DFT results

1. tetragonal AsGa4P4Tl [I-4, #82]: r2SCAN with spin-orbit coupling r2SCAN+SOC band gap 1.37 eV
2. elpasolite-type AgCs2F6K: DFT-r2SCAN density 4.48 g/cm³, energy relative to competing phases -39 meV atom⁻¹, E_coh per atom 3.41 eV per atom